Simulation summary

Q: What does harmonic transition-state theory on optB88-vdW//rev-vdW-DF2 give for the reaction (CH3)2NNH2* → N(CH3)2* + NH2* on Rh(111) precovered with 1.3 hfac per nm² (1.57 nm² cell, hfac: hexafluoroacetylacetonate) (remark: the same calculation in rev-vdW-DF2 missed its lab check on clean surfaces' barriers; may be too fast, as any rise to the separated fragments isn't counted)?
A: The log₁₀ of the forward rate constant kf (s⁻¹) at 200 °C is 9.3, the log₁₀ of the forward rate constant kf (s⁻¹) at 300 °C is 10.1 and the log₁₀ of the forward rate constant kf (s⁻¹) at 400 °C is 10.8.

Q: What does harmonic transition-state theory on rev-vdW-DF2 give for SiF4* → SiF3* + F* on Si-terminated ZrSi2(021) (c < a < b) (remark: this method missed its lab check on barriers; DFT didn't follow the whole path)?
A: The log₁₀ of the forward rate constant kf (s⁻¹) at 200 °C is 9.0, the log₁₀ of the forward rate constant kf (s⁻¹) at 300 °C is 9.5, the log₁₀ of the forward rate constant kf (s⁻¹) at 400 °C is 9.8, the log10 kb (s⁻¹ per site, unit coverages) at 300 °C is 2.8 and the log10 of the reaction probability per incident gas molecule at 300 °C is -3.8.

Q: What does harmonic transition-state theory on r2SCAN+rVV10//rev-vdW-DF2 give for the reaction Ir(Cp)* + H* → Ir* + CpH* on Ir(100) (remark: the same calculation in rev-vdW-DF2 missed its lab check on barriers; only an estimate, as no saddle converged)?
A: The log10 of the forward rate constant in s⁻¹ at 200 °C, per site at unit coverages is -13.8, the log10 of the forward rate constant in s⁻¹ at 300 °C, per site at unit coverages is -9.2, the log10 of the forward rate constant in s⁻¹ at 400 °C, per site at unit coverages is -6.0 and the log10 kb (s⁻¹ per site, unit coverages) at 300 °C is -0.8.

Task: estimate the harmonic transition-state theory on rev-vdW-DF2 result for CH2C(CH)CH2* dissociation into CH2CCH* and CH2* on the Hf/N-terminated HfN(100) surface (remark: this method missed its lab check on barriers).
Answer: log₁₀ of the forward rate constant kf (s⁻¹) at 200 °C -3.9, log₁₀ of the forward rate constant kf (s⁻¹) at 300 °C -0.9, log₁₀ of the forward rate constant kf (s⁻¹) at 400 °C 1.2 and log10 kb (s⁻¹ per site, unit coverages) at 300 °C 4.3

Task: estimate the harmonic transition-state theory on optB88-vdW//rev-vdW-DF2 result for the reaction CH3CH2I* → CH3CHI* + H* on Pt(111) (remark: the same calculation in rev-vdW-DF2 missed its lab check on barriers).
Answer: log₁₀ of the forward rate constant kf (s⁻¹) at 200 °C 2.4, log₁₀ of the forward rate constant kf (s⁻¹) at 300 °C 4.2, log₁₀ of the forward rate constant kf (s⁻¹) at 400 °C 5.5, log10 kb (s⁻¹ per site, unit coverages) at 300 °C 2.3 and log10 of the reaction probability per incident gas molecule at 300 °C -2.0

Q: What does harmonic transition-state theory on optB88-vdW//rev-vdW-DF2 give for the SiBr(CH3)3* fragmentation step giving SiBr(CH3)2* + CH3* on an W(110) slab (remark: the same calculation in rev-vdW-DF2 missed its lab check on barriers; only an estimate, as no saddle converged; further bonds break past the saddle)?
A: The log₁₀ of the forward rate constant kf (s⁻¹) at 200 °C is 3.8, the log₁₀ of the forward rate constant kf (s⁻¹) at 300 °C is 5.5, the log₁₀ of the forward rate constant kf (s⁻¹) at 400 °C is 6.7 and the log10 of the reaction probability per incident gas molecule at 300 °C is -3.5.

Q: What does harmonic transition-state theory on optB88-vdW//rev-vdW-DF2 give for the reaction CH3OH* → CH3* + OH* on Ru(0001) precovered with 1.3 PhEt per nm² (1.59 nm² cell, PhEt: ethylbenzene) (remark: the same calculation in rev-vdW-DF2 missed its lab check on clean surfaces' barriers; only an estimate, as no saddle converged)?
A: The log₁₀ of the forward rate constant kf (s⁻¹) at 200 °C is 1.2, the log₁₀ of the forward rate constant kf (s⁻¹) at 300 °C is 3.1, the log₁₀ of the forward rate constant kf (s⁻¹) at 400 °C is 4.4, the log10 kb (s⁻¹ per site, unit coverages) at 300 °C is -3.9 and the common logarithm of the reaction probability per surface collision from the gas phase at 300 °C, layer blocking not included is -7.7.

Q: What does harmonic transition-state theory on RPBE//rev-vdW-DF2 give for the reaction AlH3(N(CH3)3)* → AlH3* + N(CH3)3* on Al/Co-terminated CoAl(110) precovered with 3.3 CH2CHCH2 per nm² (supercell area of 0.91 nm²) (remark: only an estimate, as no saddle converged; may be too fast, as any rise to the separated fragments isn't counted)?
A: The log₁₀ of the forward rate constant kf (s⁻¹) at 200 °C is 13.0, the log₁₀ of the forward rate constant kf (s⁻¹) at 300 °C is 13.1, the log₁₀ of the forward rate constant kf (s⁻¹) at 400 °C is 13.1 and the common logarithm of the reaction probability per surface collision from the gas phase at 300 °C, layer blocking not included is 0.0.